First-principles data

r²SCAN run on CrZrTi2S6 (space group R3) finished: magnetization M = 0.37 μB/atom
HSE06 run on CaCrO(PO4) (space group C2/c, No. 15) finished: calculated band gap = 3.83 eV
r²SCAN run on HfIrZn2 (space group Pmmn, No. 59) finished: E_f = -0.55 eV/atom
r2SCAN+rVV10 run on C13H13NO2S (space group P21, No. 4) finished: mean C Bader volume = 10.1 Å^3, mean H Bader volume = 6.0 Å^3, mean O Bader volume = 15.9 Å^3, mean N Bader volume = 14.8 Å^3, mean S Bader volume = 26.9 Å^3
r²SCAN run on CaCuO(AsO4) (space group P212121, No. 19) finished: magnetization M = 0.00 μB/atom
r²SCAN run on MnHC2O3 (space group P21/c, No. 14) finished: bulk modulus divided by modulus of rigidity = 2.80, longitudinal speed of sound = 5.15 km/s, v_t = 2.53 km/s, average speed of sound = 2.84 km/s, T_D = 388 K, minimum lattice contribution to the thermal conductivity = 1.2 W/(m·K)
r2SCAN+rVV10 run on Rb2U3SnS8 (space group R3m, No. 160) finished: m(U) = 1.89 Bohr magnetons
r²SCAN run on CaPd2Zn4 (space group P42/mnm) finished: abs(C_Q) for Pd = 186 MHz, frequency of the uppermost Pd NQR line = 55.3 MHz, principal EFG component V_zz at the Zn site = 4.57 ×10²¹ V/m², Zn-site field-gradient asymmetry parameter = 0.18, abs(C_Q) for Zn = 13.5 MHz, frequency of the uppermost Zn NQR line = 4.02 MHz
r2SCAN+rVV10 run on C5H8NO4Tl (space group P21, No. 4) finished: E_hull = 94 meV per atom, crystal binding energy relative to isolated atoms = 4.60 eV/atom, theoretical density = 3.21 g/cm3, formation energy with SOC = -0.598 eV/atom
r²SCAN run on Rh8Ir (space group I4/mmm, No. 139), 193Ir Mössbauer spectrum finished: isomer shift (IS) at the Ir site relative to Ir metal = 0.79 mm/s
r2SCAN+U run on Ca2CoWO6 (space group R3) finished: density-of-states mass of conduction electrons = 2.9 m_e, effective density of states at the conduction band edge at 300 K = 1.3e+20 cm^-3, gap to the next-higher conduction band in the same spin channel = 0.38 eV, hole mass = 4.0 m_e, m_h* (DOS) = 7.2 m_e, valence-band effective DOS at 300 K = 4.8e+20 cm^-3
r²SCAN run on Hf2PdZn3 (space group Fmmm, No. 69) finished: imaginary part of the interband dielectric function at 0.5 eV = 48, imaginary part of the interband dielectric function at 0.75 eV = 28, imaginary part of the interband dielectric function at 1 eV = 23, imaginary part of the interband dielectric function at 1.25 eV = 24, imaginary part of the interband dielectric function at 1.5 eV = 21, imaginary part of the interband dielectric function at 2 eV = 21
r²SCAN run on PuNiAsN (space group P4/nmm) finished: Fermi-level density of states g(E_F) in the presence of SOC = 0.86 per eV per atom
HSE06 run on Ba3CoNb2O9 (space group P-3m1) finished: calculated band gap = 3.25 eV
r²SCAN run on Ni3GaSn5 (space group C2/m) finished: ρλ along the worst axis = 26.9 ×10⁻¹⁶ Ω m²
r²SCAN run on Na(ClO2)F2 (space group Cmcm, No. 63) finished: m_e* = 3.50 m_e
r²SCAN run on Ag6NbF12 (space group R-3, No. 148) finished: principal EFG component V_zz at the Ag site = -5.27 ×10²¹ V/m², Ag-site field-gradient asymmetry parameter = 0.87, principal EFG component V_zz at the Nb site = 0.94 ×10²¹ V/m², Nb-site field-gradient asymmetry parameter = 0.00, abs(C_Q) for Nb = 7.27 MHz, frequency of the uppermost Nb NQR line = 1.21 MHz
r2SCAN+rVV10 run on CsLiPu2Se4 (space group Cmcm) finished: VB1–VB2 splitting in the spin channel of the VBM = 0.00 eV
r²SCAN run on CeNpN3 (space group Pnma, No. 62) finished: atomic volume = 14.6 Å3/atom
r²SCAN run on Li2HgPb (space group P4/mmm) finished: calculated band gap = 0.00 eV
r2SCAN shifted to the HSE06 gap run on LaCuSe2 (space group P21/c, No. 14) finished: refractive index at 589 nm for light polarized almost perpendicular to the bc plane = 3.18, principal refractive index at 589 nm (axis inclined 5° to c) = 3.45, index of refraction for b-polarized light (589 nm) = 3.51
HSE06 run on KAl2VO6 (space group C2/c, No. 15) finished: calculated band gap = 4.61 eV
HSE06 run on Cs3UF6 (space group C2/m, No. 12) finished: maximum absolute site-projected moment within U spheres = 2.49 Bohr magnetons
r²SCAN run on Li5In4 (space group P-3m1) finished: free-carrier plasma frequency = 4.48 eV, rms Fermi velocity ⟨v_F²⟩^(1/2) = 9.91 ×10⁵ m/s, ρ·λ = 25.0 ×10⁻¹⁶ Ω m², lowest plasma frequency ω_p = 4.47 eV, maximum plasma frequency = 4.50 eV, resistivity scaling figure of merit ρλ for the best axis = 24.9 ×10⁻¹⁶ Ω m²